DFT results

We ran SevenNet-0 (machine-learned potential) on Ru2ScLaO6 (R3, No. 146) (remark: doubtful: it relaxed to a cell whose proportions differ from the given one's by over 8%) and found that its formation energy is -2.1 eV per atom.
We ran DFT-PBEsol on Cu5Ag (P2/m, No. 10) and found that its formation energy is 0.1 eV per atom.
When ZnCuCaGe2 (I-4m2, No. 119) is calculated with BEEF-vdW, the formation energy is -0.3 eV per atom.
We ran DFT-PBEsol on Sn3Pd4La2Si (P-4m2, No. 115) and found that its formation energy is -0.8 eV per atom.